Simulation summary

- LaSeF [P63/mmc, no. 194], +2% biaxial strain in the (0001) plane, other dimensions held: DFT (PBEsol) static dielectric constant ε0 21.8
- YS2 [C2/m, no. 12]: DFT (PBEsol) static dielectric constant ε0 12.0